Calculated properties

[LAK on r2SCAN geometries] amorphous GaZnO_x (Ga/Zn = 1/5), Zn atom (bonded to 4 O; 3.76 Å from the defect) at an O vacancy (charge +2; the missing O was bonded to 1 Ga and 2 Zn; nearest metals Ga at 1.8 Å, Zn at 2.1 Å, Zn at 2.5 Å, Zn at 3.2 Å and Zn at 3.6 Å) (remark: such values missed their lab check; a learned potential made the glass): nuclear quadrupole coupling constant C_Q of ⁶⁷Zn = 28.8 MHz
[LAK on r2SCAN geometries] amorphous InZnO_x (In/Zn = 1/2), Zn atom (bonded to 5 O; 3.82 Å from the defect) at an O vacancy (charge 0; the missing O was bonded to 2 In and 2 Zn; nearest metals In at 1.5 Å, Zn at 1.9 Å, Zn at 2.4 Å, In at 2.5 Å and Zn at 2.9 Å) (remark: such values missed their lab check; a learned potential made the glass; includes a lasting rearrangement of the glass): nuclear quadrupole coupling constant C_Q of ⁶⁷Zn = 8.6 MHz
[HSE06 on r2SCAN geometries] amorphous mixed oxide of indium, gallium and zinc in the atomic proportions 2:1:3, Zn atom (bonded to 4 O at 1.93 to 1.99 Å), quenched structure 4, no defects (remark: such values missed their lab check; a learned potential made the glass): nuclear quadrupole coupling constant C_Q of ⁶⁷Zn = -10.1 MHz